SnMoTe4 in P3m1
functional: r2SCAN+rVV10
ΔE_f: -0.02 eV atom⁻¹

ZrW2VSi4 in Pm
functional: DFT (PBEsol)
ΔE_f: -0.37 eV atom⁻¹

Sb4O4SeTe in C2/m
functional: LAK
remark: doubtful: it includes the strain energy of another functional's geometry
ΔE_f: -0.80 eV atom⁻¹

ZrNbNO3 in P21
functional: MACE-MPA-0 (machine-learned potential)
ΔE_f: -2.59 eV atom⁻¹

Sc3InO6 in Pc
functional: DFT-LDA
remark: doubtful: it includes the strain energy of another functional's geometry
ΔE_f: -3.35 eV atom⁻¹

HfTa2NbC4 in R3m
functional: MACE-MPA-0 (machine-learned potential)
ΔE_f: -0.74 eV atom⁻¹

BiScO3 in P3m1
functional: AM05
remark: doubtful: it includes the strain energy of another functional's geometry
ΔE_f: -2.24 eV atom⁻¹

Sn3Si3C4Ge2 in P3m1
functional: PET-OMAD-S (machine-learned potential)
remark: doubtful: it includes the strain energy of another functional's geometry
ΔE_f: 0.34 eV atom⁻¹

Pd3TeSe5 in P3m1
functional: DFT-LDA
remark: doubtful: it includes the strain energy of another functional's geometry
ΔE_f: -0.34 eV atom⁻¹

Zr6NiTe2 in P-62m
functional: MACE-MPA-0 (machine-learned potential)
ΔE_f: -0.57 eV atom⁻¹

Mn3AlC in Pm-3m
functional: DFT (PBEsol)
ΔE_f: -0.25 eV atom⁻¹

InB3N4 in P-6m2
functional: DFT-LDA
remark: doubtful: it includes the strain energy of another functional's geometry
ΔE_f: 0.41 eV atom⁻¹